First-principles data

When a vacancy of Ga next to interstitial F in wurtzite GaN (space group P63mc) (charge -1, spin 1/2, about C1 symmetry, nucleus: Ga with 4 N at 1.91 to 1.96 Å, 1.91 Å from the atom with the most spin) is calculated with PBEsol on HSE06 geometries (remark: the isotropic part lacks core polarization), the Fermi contact term for ⁶⁹Ga is -74.7 MHz and the anisotropic part (A∥ − a_iso)/2 of the ⁶⁹Ga hyperfine interaction is 1.15 MHz.